First-principles data

When GdAu2Pb (space group Fm-3m) is calculated with r²SCAN+SOC, the electronic DOS in a window of about ±0.2 eV centered on the Fermi energy is 0.393 states/eV per atom, the maximum spin magnetic moment on a single atom is 6.793 μ_B and the largest absolute orbital contribution to an atom's magnetic moment is 0.005 μ_B.
When Ti2NbAl5 (space group I4/mmm) is calculated with PBEsol, the electronic DOS in a window of about ±0.2 eV centered on the Fermi energy is 0.627 states/eV per atom.
We ran rVV10 on Mn3FeCo4 (space group P4/mmm) and found that its electronic DOS in a window of about ±0.2 eV centered on the Fermi energy is 0.767 states/eV per atom, its spin polarisation of the electronic states near the Fermi level is 73.89 %, its GH is 105.2 GPa, its isotropic Young's modulus in the Voigt–Reuss–Hill (VRH) scheme is 267.2 GPa, its stiffness matrix element C11 is 299.4 GPa and its stiffness matrix element C12 is 141.5 GPa.
When Mn2PdAuSb2 (space group P-4m2) is calculated with PBEsol, the electronic DOS in a window of about ±0.2 eV centered on the Fermi energy is 0.227 states/eV per atom, the spin polarisation of the electronic states near the Fermi level is 45.81 % and the maximum spin magnetic moment on a single atom is 3.955 μ_B.
When Nb3Ru4Ti (space group I4/mmm) (using the Nb3Ru4Cu cell parameters) is calculated with r2SCAN, the electronic DOS in a window of about ±0.2 eV centered on the Fermi energy is 1.181 states/eV per atom.
When Pd3Co3Pt2Ni2 (space group P4mm) (using the Fe3Co3Pt2Ni2 cell parameters) is calculated with PBEsol, the electronic DOS in a window of about ±0.2 eV centered on the Fermi energy is 1.471 states/eV per atom, the spin polarisation of the electronic states near the Fermi level is -37.89 % and the maximum spin magnetic moment on a single atom is 1.817 μ_B.
We ran AM05 on cubic SrTaO3 (+4.5% equibiaxial strain in (110)) and found that its electronic DOS in a window of about ±0.2 eV centered on the Fermi energy is 0.242 states/eV per atom, its strain energy per atom is 43.60 meV atom⁻¹ and its direction-averaged in-plane stress σip (positive for tension) is 11.73 GPa.
We ran r²SCAN+rVV10 on Ca2Ni3CuSnSi (space group P3m1) and found that its electronic DOS in a window of about ±0.2 eV centered on the Fermi energy is 0.508 states/eV per atom.